Computed values

At the HSE06 level, Cd on Ga's site next to Mg on Ga's site in wurtzite GaN (P63mc) (charge -1, spin 1/2, about Cs symmetry) shows a net spin on all the Cd atoms of 0.05 electrons, a net spin on all the Ga atoms of -0.02 electrons, a net spin on all the Mg atoms of 0.00 electrons and a net spin on all the N atoms of 0.97 electrons.

At the rev-vdW-DF2 on r2SCAN+rVV10 geometries level, the reaction Si-O + H2S → Si-SH + H-O of one molecule with one Si-O bond in amorphous SiOCN (hydrogen content 11 at.%, cell composition Si40O40N18C10H14) (minimum over the sampled bonds of this type) (remark: barely checked against measurements; the glass is a bond-switching model; probably about 0.2 eV too low, to judge by coupled cluster on molecules) shows a transition-state energy (relative to the free gas and the empty glass) of 0.86 eV.

According to r2SCAN+rVV10, initially clean m-WO3(001) after O → 2 Br exchange at 1.8 O sites per nm² (cell area 1.08 nm²) has a mean Bader charge before the modification (surface W bonded to 1 Br of the added atoms) of 3.12 e, a mean Bader charge after the modification (surface W bonded to 1 Br of the added atoms) of 3.02 e, a mean length of the intact back bonds to O before the modification (surface W bonded to 1 Br of the added atoms) of 1.929 Å and a mean length of the intact back bonds to O after the modification (surface W bonded to 1 Br of the added atoms) of 1.913 Å.

According to r2SCAN+rVV10//rev-vdW-DF2, PF3-precovered Ru(0001) (2.9 PF3 per nm²) with adsorbed O3 (A = 1.02 nm²) (remark: the same calculation in rev-vdW-DF2 missed its lab check on clean surfaces; an adsorbed state may be short-lived; only a state on top of the layer, and a chemisorbed one may have been missed; it may split as it lands) has an adsorption energy (negative if bound) of -0.16 eV.

According to BEEF-vdW on rev-vdW-DF2 geometries, an ordered monolayer of the phosphonic acid C7H9O3P (R-PO(OH)2 → RPO3H* + ½ H2, R = benzyl) on bare Ni(111) surface (3.21 molecules/nm², 1 per cell) (remark: this kind of calculation missed its lab check; such changes were mostly too negative) has a change in work function on coating of -1.32 eV.

According to HISS, the S_Ge-Bi_Ge complex in diamond-cubic Ge (Fd-3m) (overall spin moment 1 μB when the defect charge is 0, 0 μB when it is -1) (remark: it has rearranged away from the named sites; one charge is never the lowest (negative U); such barriers missed their lab check, and real ones can be far lower) has a classical capture barrier from the configuration-coordinate curves (electron capture at charge 0) of 0.04 eV.

At the PBEsol on r2SCAN geometries level, antimony impurity atoms dissolved in molybdenum silicide (MoSi2) (I4/mmm) (rich limits from the elemental reference phases or the onset of spontaneous vacancy formation, neglecting secondary compound phases) (remark: the same calculation in r2SCAN missed its lab check; may not be converged with the cell's size; this route is in doubt) shows an equilibrium activation energy of diffusion by Si vacancies, from its most stable site (Mo-rich) of 1.77 eV and an equilibrium activation energy of diffusion by Si vacancies, from its most stable site (Si-rich) of 2.67 eV.

At the HSE06 on r2SCAN geometries level, an O atom (bonded to 4 In; 3.44 Å from the defect) at interstitial H (charge -1; as a hydroxyl; nearest metals Zn at 2.6 Å, In at 2.6 Å, In at 2.7 Å, In at 2.8 Å and In at 2.8 Å) in a-In-Zn-O (cation ratio In:Zn = 5:1) (remark: such values missed their lab check; a learned potential made the glass; it may ionize in a larger cell; metals trap two of the electrons, and in HSE06 such forms are almost never as stable as charge +1; includes a lasting rearrangement of the glass) shows a quadrupole coupling C_Q of ¹⁷O of -4.24 MHz.

At the HSE06 level, vacant N site near the junction of Si2N2O with the (001) surface of Si (2.4 Å from interface 1 in a-Si2N2O, coordinated by 3 Si) (remark: one site in one model) shows a net spin moment (charge state 0) of 1 μB, a shortest distance across the vacancy, Si-Si (charge state 0) of 2.40 Å and a largest Hirshfeld spin of one atom, on Si (charge state 0) of 0.38 μB.

At the r2SCAN+rVV10 level, the etch step *AlCl2 + Cl2(g) → *AlCl2-Cl + Cl (on 1 Al and 1 N), where Cl is shared with Al (Cl2 splitting its Cl-Cl bond; once the site has reacted with 2 Cl2) on unpassivated AlN(10-10) surface (cell area 0.93 nm²) (remark: other bonds change too; the product is barely a minimum; the product isn't quite the equation's) shows a zero-point correction to the reaction energy (from the separated reactants to the product) of 0.02 eV.

At the harmonic transition-state theory on optB88-vdW//rev-vdW-DF2 level, the reaction Rh(acac)(cod)* → Rh(CH3C(O)CHC(CH2)O)(cod)* + H* on Rh(111) precovered with 5.1 O per nm² (1.57 nm² cell, acac: acetylacetonate, cod: 1,5-cyclooctadiene) (remark: the same calculation in rev-vdW-DF2 missed its lab check on clean surfaces' barriers; any barrier to entering the layer is left out; may be too fast, as any rise to the separated fragments isn't counted) shows a log10 of the reaction probability per collision from the gas (300 °C, if the layer doesn't block it) of 0.0.

According to r2SCAN, a Ga atom (bonded to 4 O at 1.82 to 1.89 Å) (the lower in coupling of 2 such) in amorphous phase of In-Ga-Zn-O with 4:1:1 cation stoichiometry (quenched sample no. 7, free of defects) (remark: such values missed their lab check; a learned potential made the glass) has a quadrupole coupling C_Q of ⁷¹Ga of 11.8 MHz and a field-gradient asymmetry η of 0.65.

At the r2SCAN level, Al3Sc (Pm-3m) (L12 structure, under a constant hydrostatic pressure of 8 GPa, in tension along [100], other stresses relaxed, stress and strain counted from the hydrostatic state) (remark: past the first instability in r2SCAN) shows a volume change (at 47.5% tensile strain) of 31.6 %.

At the rev-vdW-DF2 level, AlH3(N(CH3)3) adsorbed on Al/Rh-terminated RhAl(110) precovered with 11.9 F per nm² (1.01 nm² cell) (remark: this method missed its lab check on clean surfaces; the surface itself rearranges; the layer rearranges into a lower form than its reference; an adsorbed state may be short-lived; it may split as it lands; the layer has a lower arrangement that the search missed; may include a further rebuilding of the surface) shows an adsorption energy (negative if bound) of -4.22 eV.

At the r2SCAN on r2SCAN+rVV10 geometries level, 2H-phase WSe2 (P63/mmc) with 4.17% Ti-for-W substitution (dopant concentration 6.7×10²⁰ cm⁻³) (charge-neutral periodic doped supercell of the layered bulk, at the pristine r2SCAN+rVV10 lattice parameters) (remark: the same calculation in HSE06 missed its lab check) shows a change from spin-orbit coupling in the optical effective mass (undoped host with as many holes in rigid bands) of 2 %.

According to ωB97M-V//ωB97X-D3(BJ), gaseous WCl4(OSiMe3) (name: tetrachloro(trimethylsiloxo)tungsten) (remark: not checked against measurements) has an adiabatic ionization energy of 8.02 eV.

According to optB88-vdW on rev-vdW-DF2 geometries, an ordered monolayer of the carboxylic acid C13H26O2 (R-COOH → RCOO* + ½ H2, R = dodecyl) on bare WC(0001), ending in W (remark: this kind of calculation missed its lab check; at one density or more, a carboxylate has bent over, and binds through its carbon too) has a packing density with the lowest energy per molecule (out of 3.9, 4.55 and 5.47) of 5.47 molecules/nm².

According to r2SCAN, an O atom (bonded to 3 Ga; 3.69 Å from the defect) at interstitial H (charge +1; as a hydroxyl; nearest metals Zn at 2.3 Å, Ga at 2.4 Å, Zn at 2.8 Å, Ga at 3.0 Å and Ga at 3.1 Å) in a-Ga-Zn-O (cation ratio Ga:Zn = 2:1) (remark: not checked against measurements; a learned potential made the glass; without the cell's charged background, about 0.2 eV higher per unit of positive charge; with the core hole its sign may differ) has an initial-state O 1s binding-energy shift (relative to its element's mean in the defect-free film) of 1.02 eV and an initial-state O 1s binding-energy shift (relative to the same atom without the defect) of 0.09 eV.

According to r2SCAN+rVV10, the reaction O-H* + TiCl4 → O-TiCl3* + HCl (first ligand exchange) on bixbyite Y2O3(111) with a bridging hydroxyl coverage of 3.1 OH/nm² (surface supercell of 1.94 nm²) has a zero-point correction to the activation barrier (from the adsorbed state) of -0.12 eV, a zero-point correction to the transition-state energy (relative to the separated reactants) of -0.08 eV and a zero-point correction to the adsorption energy before reaction of 0.05 eV.

According to HSE06, the point defect Mo_Ga in beta-Ga2O3 (charge +1, spin 1, on the Ga site with 6 O at a mean 2.00 Å, about C1 symmetry, nucleus: O with 2 Ga at 1.84 to 1.96 Å and 1 Mo at 2.03 Å, 2.03 Å from the atom with the most spin) has a principal ¹⁷O hyperfine value (smallest in size) of -1.28 MHz, a principal ¹⁷O hyperfine value (middle in size) of 4.96 MHz, a principal ¹⁷O hyperfine value (largest in size) of -9.50 MHz and a core-polarization part of the isotropic ¹⁷O hyperfine coupling of 3.80 MHz.

At the DD-r2SCAN level, the Sr_Hf-Mg_Hf complex in hafnium zirconium oxide (HfZrO4) (Pc) (alloy with ordered site occupancies, energetically preferred defect structure taken separately for each charge) (remark: not checked against measurements) shows a lowest principal value of the elastic dipole (positive if it expands the crystal) (charge 0) of 5.8 eV, a middle principal value of the elastic dipole (positive if it expands the crystal) (charge 0) of 16.8 eV and a highest principal value of the elastic dipole (positive if it expands the crystal) (charge 0) of 27.0 eV.

According to HSE06, the V_Zr-P_Si complex in O4SiZr (I41/amd) (lowest-energy configuration for each charge state) (remark: not checked against measurements) has a relaxation volume (charge -1, Fermi level at the valence band top) of 4.3 Å³, a relaxation volume (charge -1, Fermi level at the conduction band bottom) of -0.1 Å³, a slope of the formation energy with tensile biaxial strain in the (001) plane (charge -1, Fermi level at the valence band top) of -63 meV/%, a slope of the formation energy with tensile strain under uniaxial stress along [100] (charge -1, Fermi level at the valence band top, minimum over orientations) of -112 meV/% and a slope of the formation energy with tensile strain under uniaxial stress along [100] (charge -1, Fermi level at the valence band top, maximum over orientations) of 51 meV/%.

At the r2SCAN+rVV10 level, a 2-atom Mn cluster on Si(111), with one H on each top Si atom (lowest form found, including any reaction with the surface) (remark: it reacts with the surface, and a lower structure may well be missing; its magnetic state differs between methods) shows a shortest Mn-Mn distance within the cluster of 2.76 Å, a shortest distance to a surface H atom of 1.65 Å, a net Hirshfeld spin moment on the cluster of 0.2 μB and an adhesion energy against the free cluster frozen in this shape (positive if bound) of 2.88 eV.

At the PBEsol on HSE06 geometries level, Al on Si's site next to B on C's site in 3C-SiC (F-43m) (3C polytype, charge -1, spin 1/2, about C3v symmetry, nucleus: Si with 4 C at 1.87 to 1.89 Å, 4.66 Å from the atom with the most spin, mean of 3 alike) shows a net spin on the atom (in its Voronoi cell) of 0.007 electrons.